{"compound": "rock-salt cadmium monosulfide", "system": "[001] axis strained uniaxially by +3%", "method": "vdW-DF-C09", "energy relative to the unstrained cell [meV/atom]": 6.901, "uniaxial stress, positive in tension [GPa]": 3.475}
{"compound": "YBi₃O₄Se₂", "space_group": "Amm2", "system": "biaxially strained by +1% in the (001) plane", "method": "r2SCAN+rVV10", "energy relative to the unstrained cell [meV/atom]": 2.388, "mean in-plane stress, positive in tension [GPa]": 2.120}